Simulation summary

* CdPb₂SSe₂ (I4mm), (001) plane strained biaxially by +1.6%: PET-MAD-S 1.6 (machine-learned potential) energy relative to the unstrained cell 4.519 meV/atom, mean in-plane stress, positive in tension 1.633 GPa
* AgO₈P₂Rh (C2/m), +3% biaxial strain parallel to (001), zero out-of-plane strain: MACE-MPA-0 (machine-learned potential) energy relative to the unstrained cell 11.72 meV/atom, mean in-plane stress, positive in tension 4.495 GPa
* Al₃Ga₅Se₇Te (P3m1), (0001) plane strained biaxially by -2.25%: rev-vdW-DF2 energy relative to the unstrained cell 9.266 meV/atom, mean in-plane stress, positive in tension -2.589 GPa
* C₂H₁₂F₆N₆Ti (C2/m), +2.4% biaxial strain parallel to (001), zero out-of-plane strain: SevenNet-0+D3(BJ) (machine-learned potential) energy relative to the unstrained cell 2.825 meV/atom, mean in-plane stress, positive in tension 1.724 GPa
* I₂MgO₂Sr₂ (C2/m), (001) plane strained biaxially by +1%: DFT-PBEsol energy relative to the unstrained cell 1.308 meV/atom, mean in-plane stress, positive in tension 0.880 GPa
* intermetallic In₅Sn₂ (C2/m), ε_[100] = +1.5%, uniaxial: DFT-PBEsol energy relative to the unstrained cell 0.772 meV/atom, uniaxial stress, positive in tension 0.841 GPa
* HfCl₄ (hafnium chloride) (P2/c), (001) plane strained biaxially by -2%: rev-vdW-DF2 energy relative to the unstrained cell 2.322 meV/atom, mean in-plane stress, positive in tension -0.583 GPa
* AsS₂Sb₂ (C2/m), (100) plane strained biaxially by +3%: rVV10 energy relative to the unstrained cell 9.853 meV/atom, mean in-plane stress, positive in tension 1.984 GPa